Calculated properties

| crystal | case | theory | remark | NQCC C_Q for ¹⁷O [MHz] |
|---|---|---|---|---|
| underdense amorphous InGaZnO4 of density 5.24 g/cm³ | O atom (bonded to 1 In, 1 Ga and 1 Zn; 3.74 Å from the defect) at interstitial H (charge +1; as a hydroxyl; nearest metals Zn at 2.6 Å, In at 2.6 Å, In at 2.7 Å, Zn at 2.9 Å and Zn at 3.1 Å) | HSE06 on r2SCAN geometries | such values missed their lab check; a learned potential made the glass | 5.79 |